Simulation summary

HSE06 gives the (11$\bar{2}$0) Ti$_2$TaNbC$_3$ surface (space group R3m) (6.2-Å-thick slab) (remark: doubtful: it includes the strain energy of another functional's geometry) a surface energy σ of 3.40 J/m². PET-OMAD-S (machine-learned potential) gives neutral vanadium on the Hf site (site 3 of 4) in VHf$_4$TaC$_6$ (space group P1) (36-atom host supercell, chemical potentials taken from the elemental phases) an E$_{form}$ of 1.65 eV. r2SCAN gives a neutral Sb-on-Ge antisite in Au4GeSb3 (space group Pm-3m) (32-atom cell) an average outward displacement of the defect's nearest neighbors of 0.104 Å and a max. displacement of host atoms of 0.104 Å. HSE06 gives the (100) surface of Mg5Se4Te (space group I-4m2) (4.3 Å film) a calculated minimum direct band gap of 3.259 eV. PET-OMat-S (machine-learned potential) gives Cu on the Fe site in D019 Fe$_3$Ga (1 out of 18) a substitution energy E$_{sub}$ of 0.38 eV. PBEsol gives the (010) SrZn$_2$F$_6$ surface (space group C2/m) (6.0-Å-thick slab) an EA of 2.69 eV. vdW-DF2 gives Bi on the Sb site (site 2 of 2) in AuSb$_4$Te$_7$ (space group P$\bar{3}$m1) (1 out of 12) (remark: doubtful: the cells may differ in a second way, such as a distortion that only some of them made, so their differences needn't come from the stated change) a substitution energy E$_{sub}$ of -0.51 eV. PET-MAD-S 1.6 (machine-learned potential) gives Sr$_2$Ga$_6$Al$_7$Si (space group P1) (dopants on mutually distant sites) an E$_{int}$ of the pair (< 0 for attraction) of -0.060 eV. HISS predicts that the (010) Sr$_5$N$_2$S$_2$ surface (space group C2/m) (4.9-Å-thick slab) has a calculated minimum direct band gap of 2.096 eV. PBEsol predicts that the (001) surface of Pt3Ge2Si2 (space group C2/m) (10.0 Å film) has a work function of 4.56 eV. MS-PBEl predicts that Ba$_2$Pd$_4$As$_2$BiSb (space group Cmcm) has a density of states N(E) averaged over approximately E$_F$ ± 0.4 eV of 0.422 states/eV per atom. r2SCAN+D3(BJ)-ATM gives the (110) CuBO$_2$ surface (space group I$\bar{4}$2d) (12.2-Å-thick slab) a valence band maximum below the vacuum level of 4.78 eV.